Computed values

ordered In₀.₅Ga₀.₅S₀.₅Se₀.₅ (space group #8), isolated sheet, 3 ML by rev-vdW-DF2 -> hole mass (harmonic mean over directions) 2.741 m_e
gallium aluminum phosphide GaAl₅P₆ (space group #157), Ge(P) (site 2 of 3), on 1 of 18 sublattice sites by DFT (LDA) (remark: doubtful: it includes the strain energy of another functional's geometry) -> substitution energy 2.37 eV
lithium lanthanum iron oxide LiLa₂FeO₆ (space group #148), Cr(Fe), on 1 of 4 sublattice sites by AM05 (remark: not the ground state; doubtful: the moment doesn't fit the electron count, so bands are partly filled on this k-mesh) -> net spin moment of the cell 9.292 μB, largest spin moment on one atom 2.204 μB
orthorhombic MnAl₆, Cd(Al) (site 1 of 3), on 1 of 36 sublattice sites by DFT-HSE06 -> density of states within about 0.4 eV of the Fermi level 0.221 states/eV per atom
Rb₃TaSe₂Po₂ (space group #42) by DFT-PBEsol -> volume 40.1 Å³ per atom
Mn₂VGeN (space group #140) by DFT-r2SCAN (remark: doubtful) -> energy of formation -0.51 eV per atom
Pt5NiCu6 (space group Immm) by EAM (force field) (remark: without LO-TO splitting) -> top optical phonon 251 cm⁻¹
ordered Cd₀.₅Zn₀.₅In₂O₄ (space group #160) by DFT-r2SCAN -> lattice constant a 6.459 Å, lattice constant c 15.42 Å
TaWMo4 (space group Cmmm), (100) surface, 8.9 Å film by DFT-r2SCAN -> work function 4.66 eV
CdAs2 (space group I4122), Ta substituting for Cd, 1 in 8 by DFT (LDA) (remark: doubtful: it includes the strain energy of another functional's geometry) -> substitution energy 2.35 eV
Cd₆SSe₂Te₃ (space group #115), Cd(Te)× (site 1 of 2), calculated in a cell of 24 atoms by r2SCAN+D4 -> net spin moment of the cell 0.000 μB, largest spin moment on one atom 0.000 μB
In₂Ga₄PAs₅ (space group #156), Pb(In) (next to 1 As and 3 P), Pb doping level: 25% by DFT-r2SCAN -> lattice constant a 4.077 Å, lattice constant c 20.56 Å, mean distance from the doped site to its 4 nearest neighbours 2.766 Å, change in volume per atom 1.976 %